DFT results

γ-silver tungstate | r2SCAN meta-GGA | average Bader charge of Ag 0.75 e | average Bader charge of W 2.89 e | average Bader charge of O -1.10 e
rhombohedral LuAu3Al7 [R-3c] | r2SCAN meta-GGA | average Bader charge of Lu 1.70 e | average Bader charge of Au -3.80 e | average Bader charge of Al 1.38 e
Fe6CoPd12 [R-3] | r2SCAN meta-GGA | average Bader charge of Fe 0.66 e | average Bader charge of Co 0.52 e | average Bader charge of Pd -0.37 e
ZrTaCo [Fddd] | r2SCAN meta-GGA | average Bader charge of Zr 1.11 e | average Bader charge of Ta 0.29 e | average Bader charge of Co -1.40 e
trigonal CeYCu2Si2 [P-3m1] | r2SCAN meta-GGA | average Bader charge of Ce 1.51 e | average Bader charge of Y 1.76 e | average Bader charge of Cu -0.59 e | average Bader charge of Si -1.05 e
orthorhombic K2CaZnAs2 [Ibam] | r²SCAN+rVV10 | average Bader charge of K 0.75 e | average Bader charge of Ca 1.33 e | average Bader charge of Zn 0.45 e | average Bader charge of As -1.64 e
hexagonal LaNi3Pt2 [P6/mmm] | r2SCAN meta-GGA | average Bader charge of La 1.62 e | average Bader charge of Ni 0.02 e | average Bader charge of Pt -0.83 e
monoclinic tantalum oxide dichloride [C2/m] | r²SCAN+rVV10 | average Bader charge of Ta 2.38 e | average Bader charge of O -1.19 e | average Bader charge of Cl -0.59 e